Computed values

At the DFT-r2SCAN level, B_Si at the coincidence-site interface between C54 TiSi2(001) and bcc-Ta(110) (substituting on the most open Si site, one solute atom per 1.18 nm², matched at 6:15 surface cells, rotated by 10.7°, Ta strained by 1.6% and 0.2%, with a the shortest axis and c the longest) (remark: not checked against measurements; an idealized interface, with no sites tried inside the Ta; may depend strongly on the coverage) shows a solute segregation energy, referenced to a substitutional site in bulk TiSi2 (negative values favour segregation) of -0.25 eV.